| formula | symmetry | functional | result |
|---|---|---|---|
| Ruddlesden-Popper Sr3Fe2O7 | - | HSE | HSE06 bulk modulus 135 GPa; shear modulus (HSE06) 76 GPa; Young's modulus calculated with HSE06 192 GPa |
| SrAlIO6 | P-31c | diffusion Monte Carlo on cohesion (with LDA's fixed nodes) | diffusion Monte Carlo cohesive energy 4.51 eV per atom |